Calculated properties

r2SCAN+U+rVV10 predicts that copper(II) chromate(04-1) (space group P-1) has a surface energy of 0.49 J/m2.
r2SCAN+rVV10 gives ScAsO3(0001) (space group P6_322) a surface energy of 0.12 J/m2.
r2SCAN predicts that a (110) slab of gallium aluminum phosphide Ga3AlP4 (space group P-43m) has a surface energy of 0.95 J/m2.
r2SCAN predicts that the (110) surface of YThSi2 (space group P21/m) has a surface energy of 1.21 J/m2.
r2SCAN+rVV10 gives Sr3LaAsSe3(310) (space group I-43m) a surface energy of 0.72 J/m2.
r2SCAN predicts that the (0001) surface of ReSiP (space group P3m1) (remark: may be polar) has a surface energy of 2.17 J/m2.
r2SCAN+rVV10 predicts that Al12C5S8(100) (space group I-4) has a surface energy of 1.67 J/m2.
r2SCAN predicts that NiAs-type manganese bismuth(11-22) has a surface energy of 0.60 J/m2.
r2SCAN+rVV10 predicts that intermetallic Li2CaRh2Ga2(0001) (space group R-3m) has a surface energy of 0.61 J/m2.
r2SCAN+rVV10 gives indium(I) chloride(102) (space group P4/nmm) a surface energy of 0.23 J/m2.
r2SCAN gives orthorhombic-I titanium dioxide(111) a surface energy of 0.90 J/m2. In experiments on TiO2 (brookite, Pbca), the mean surface energy is 1 J/m² (calorimetry).
r2SCAN predicts that Ba2ScGaSnO3(101) (space group P4/nmm) has a surface energy of 0.66 J/m2.
r2SCAN+rVV10 predicts that chalcopyrite copper aluminum disulfide(102) has a surface energy of 0.86 J/m2.
r2SCAN+rVV10 predicts that a (001) slab of ludwigite-type Mg2InO2(BO3) has a surface energy of 1.43 J/m2.
r2SCAN predicts that Cs24Sn7Sb2Te23(010) (space group P1) has a surface energy of 0.19 J/m2.
r2SCAN gives a (100) slab of nickel indium tin boride Ni20InSn2B6 (space group Fm-3m) (spin-paired calculation) a surface energy of 2.23 J/m2.
r2SCAN gives Ba3Si4Te(121) (space group Pnma) a surface energy of 0.40 J/m2.
r2SCAN gives argyrodite Ag8GeS6(010) (remark: perhaps lowered by a distortion) a surface energy of 0.35 J/m2.
PBEsol gives Zn3Ge5Re4O6N10(11-20) (space group R3m) a surface energy of 1.96 J/m2.
r2SCAN predicts that chalcopyrite silver indium telluride(100) (remark: perhaps lowered by a distortion) has a surface energy of 0.37 J/m2.
r2SCAN gives intermetallic Ag4Cd2Al3(013) (space group Amm2) a surface energy of 0.72 J/m2.
r2SCAN gives intermetallic HfZnGaAl(010) (space group Pmmm) a surface energy of 1.57 J/m2.
r2SCAN gives a (112) slab of lanthanum aluminum carbide La3AlC (space group Imma) a surface energy of 0.85 J/m2.
r2SCAN predicts that In3(PO4)2(110) (space group I-43d) (remark: may be polar) has a surface energy of 0.84 J/m2.
r2SCAN gives a (211) slab of hafnium molybdenum germanide Hf4MoGe3 (space group I4/mcm) a surface energy of 2.07 J/m2.
r2SCAN predicts that Ba2ScWO5N(211) (space group I4mm) has a surface energy of 1.19 J/m2.
r2SCAN gives the (211) surface of Ca3Mg8RuRh3 (space group I4/mmm) a surface energy of 1.01 J/m2.
r2SCAN gives intermetallic Cu2Al(310) (space group Cmcm) a surface energy of 1.54 J/m2.
r2SCAN+rVV10 gives a (110) slab of zinc aluminum tin arsenide ZnAl2SnAs4 (space group I-42m) a surface energy of 0.89 J/m2.
r2SCAN predicts that the (0001) surface of Mg2Ni3Cu (space group R-3m) (no spin) has a surface energy of 1.68 J/m2.
r2SCAN+rVV10 gives the (001) surface of Ca(HSO4)2 (space group P-1) a surface energy of 0.25 J/m2.
r2SCAN predicts that Ir4Si3Te(100) (space group P2_1/c) has a surface energy of 0.07 J/m2.